Simulation summary

DFT (LDA) gives Cl_S (next to 3 Cd and 1 Zn) in Cd7ZnS2Se6 [Pm, #6] (1 out of 4) a calculated widest gap near the Fermi level of 0.288 eV and a calculated gap between filled and empty levels of 0.000 eV.